Computed values

Q: What does HSE06 on r²SCAN geometries give for a Ga atom (bonded to 4 O; 3.96 Å from the defect) at an O vacancy (charge 0; the missing O was bonded to 2 Ga and 2 Zn; nearest metals Zn at 1.6 Å, Ga at 1.6 Å, Zn at 2.2 Å, Ga at 2.3 Å and Ga at 3.2 Å) in amorphous Ga-Zn oxide (Ga:Zn = 5:1) (remark: such values missed their lab check; a learned potential made the glass)?
A: The ⁷¹Ga NMR quadrupolar coupling parameter C_Q is 10.2 MHz.

Q: What does HSE06 on r²SCAN geometries give for a Ga atom (bonded to 4 O at 1.82 to 1.85 Å) in low-density amorphous structure of InGaZnO4 at 5.53 grams per cubic centimetre (pristine structure from quench run 3) (remark: such values missed their lab check; a learned potential made the glass)?
A: The ⁷¹Ga NMR quadrupolar coupling parameter C_Q is 12.1 MHz.

Q: What does HSE06 on r²SCAN geometries give for a Ga atom (bonded to 4 O; 3.81 Å from the defect) at an O vacancy holding two H (charge +2; as one H on metal and a hydroxyl; the missing O was bonded to 3 Ga; nearest metals Ga at 1.8 Å, Ga at 1.9 Å, Ga at 2.4 Å, Ga at 3.1 Å and Ga at 3.5 Å) in Ga2O3 (amorphous) (remark: such values missed their lab check; a learned potential made the glass)?
A: The ⁷¹Ga NMR quadrupolar coupling parameter C_Q is 13.6 MHz.

Task: estimate the r2SCAN result for a Ga atom (bonded to 4 O; 3.77 Å from the defect) at interstitial H (charge -1; as a hydroxyl; nearest metals Zn at 2.5 Å, Zn at 2.6 Å, In at 2.6 Å, In at 2.8 Å and Ga at 2.8 Å) in amorphous In-Ga-Zn oxide (In:Ga:Zn = 2:1:1) (remark: such values missed their lab check; a learned potential made the glass; metals trap two of the electrons, and in HSE06 such forms are almost never as stable as charge +1; includes a lasting rearrangement of the glass).
Answer: ⁷¹Ga NMR quadrupolar coupling parameter C_Q 11.5 MHz and quadrupole asymmetry parameter η 0.79

Task: estimate the HSE06 on r²SCAN geometries result for a Ga atom (bonded to 4 O; 3.37 Å from the defect) at an O vacancy (charge +2; the missing O was bonded to 1 In, 1 Ga and 2 Zn; nearest metals In at 2.4 Å, Zn at 2.5 Å, Zn at 2.8 Å, Ga at 3.0 Å and Ga at 3.3 Å) in a-In–Ga–Zn–O with cation ratio In:Ga:Zn = 1:3:2 (remark: such values missed their lab check; a learned potential made the glass).
Answer: ⁷¹Ga NMR quadrupolar coupling parameter C_Q 15.3 MHz

Q: What does r2SCAN give for a Ga atom (bonded to 4 O at 1.81 to 1.94 Å) in a-In–Ga–Zn–O with cation ratio In:Ga:Zn = 3:2:1 (pristine structure from quench run 2) (remark: such values missed their lab check; a learned potential made the glass)?
A: The ⁷¹Ga NMR quadrupolar coupling parameter C_Q is 26.6 MHz and the quadrupole asymmetry parameter η is 0.53.

Q: What does r2SCAN give for a Ga atom (bonded to 4 O; 3.94 Å from the defect) at an O vacancy holding two H (charge +2; as one H on metal and a hydroxyl; the missing O was bonded to 4 Ga; nearest metals Ga at 1.8 Å, Ga at 2.0 Å, Ga at 2.2 Å, Ga at 2.2 Å and Ga at 3.3 Å) in amorphous In-Ga oxide (In:Ga = 1:2) (remark: such values missed their lab check; a learned potential made the glass)?
A: The ⁷¹Ga NMR quadrupolar coupling parameter C_Q is -15.6 MHz and the quadrupole asymmetry parameter η is 0.45.

Q: What does LAK on r²SCAN geometries give for a Ga atom (bonded to 5 O; 3.87 Å from the defect) at an O vacancy (charge +2; the missing O was bonded to 3 In and 1 Zn; nearest metals In at 2.3 Å, In at 2.4 Å, In at 2.4 Å, Zn at 2.7 Å and Ga at 3.6 Å) in a-In–Ga–Zn–O with cation ratio In:Ga:Zn = 4:1:1 (remark: such values missed their lab check; a learned potential made the glass; includes a lasting rearrangement of the glass)?
A: The ⁷¹Ga NMR quadrupolar coupling parameter C_Q is -11.8 MHz.

Q: What does r2SCAN give for a Ga atom (bonded to 4 O; 3.61 Å from the defect) at interstitial H (charge -1; as H on metal; nearest metals In at 1.7 Å, In at 3.1 Å, In at 3.3 Å, Ga at 3.6 Å and Zn at 3.7 Å) in a-In–Ga–Zn–O with cation ratio In:Ga:Zn = 3:1:2 (remark: such values missed their lab check; a learned potential made the glass; usually not the lowest form at this charge)?
A: The ⁷¹Ga NMR quadrupolar coupling parameter C_Q is -10.4 MHz and the quadrupole asymmetry parameter η is 0.50.

Task: estimate the HSE06 on r²SCAN geometries result for a Ga atom (bonded to 5 O; 3.88 Å from the defect) at an O vacancy holding one H (charge +1; as H on metal; the missing O was bonded to 1 In and 2 Ga; nearest metals Ga at 1.8 Å, Ga at 2.2 Å, In at 2.3 Å, In at 3.2 Å and Ga at 3.2 Å) in amorphous ternary oxide containing indium and gallium in a mole ratio of 3 to 1 (remark: such values missed their lab check; a learned potential made the glass).
Answer: ⁷¹Ga NMR quadrupolar coupling parameter C_Q 6.0 MHz

Q: What does HSE06 on r²SCAN geometries give for a Ga atom (bonded to 4 O; 3.81 Å from the defect) at an O vacancy holding two H (charge +2; as one H on metal and a hydroxyl; the missing O was bonded to 2 In, 1 Ga and 1 Zn; nearest metals Zn at 2.0 Å, Ga at 2.1 Å, In at 2.5 Å, In at 2.9 Å and Ga at 3.2 Å) in a-In–Ga–Zn–O with cation ratio In:Ga:Zn = 1:2:1 (remark: such values missed their lab check; a learned potential made the glass)?
A: The ⁷¹Ga NMR quadrupolar coupling parameter C_Q is 15.9 MHz.

Q: What does LAK on r²SCAN geometries give for a Ga atom (bonded to 6 O at 1.90 to 2.13 Å) in amorphous In-Ga-Zn oxide (In:Ga:Zn = 2:2:1) (defect-free, quenched sample 8) (remark: such values missed their lab check; a learned potential made the glass)?
A: The ⁷¹Ga NMR quadrupolar coupling parameter C_Q is -15.7 MHz.